PBEsol on r²SCAN+rVV10 geometries run on cubic AlN (110) slab model (rock salt, Fm-3m, 3 cation layers, no substrate), bare surfaces (remark: not checked against measurements) finished: energy of the crystal that it was cut from relative to the bulk wurtzite (P63mc) phase = 207.2 meV per cation
PBEsol on r²SCAN+rVV10 geometries run on cubic GaN (110) slab model (rock salt, Fm-3m, 12 cation layers, no substrate), bare surfaces (remark: not checked against measurements) finished: energy of the crystal that it was cut from relative to the bulk wurtzite (P63mc) phase = 873.2 meV per cation